* Ruddlesden–Popper LiLaTiO4: derived from HSE06, and from the study of self-trapping (r2SCAN, with the carrier's self-interaction removed) theoretical energy gap minus the level depth of the self-trapped hole polaron 3.01 eV
* thallium tetrachlorozincate (space group Pnma): derived from HSE06, and from the study of self-trapping (r2SCAN+rVV10, with the carrier's self-interaction removed) theoretical energy gap minus the level depth of the self-trapped hole polaron 2.84 eV
* ZnSeO4 (space group Pnma): derived from HSE06, and from the study of self-trapping (r2SCAN+rVV10, with the carrier's self-interaction removed) theoretical energy gap minus the level depth of the self-trapped hole polaron 2.68 eV
* Na3SbO3 (space group I-43m): derived from HSE06, and from the study of self-trapping (r2SCAN, with the carrier's self-interaction removed) theoretical energy gap minus the level depth of the self-trapped hole polaron 3.00 eV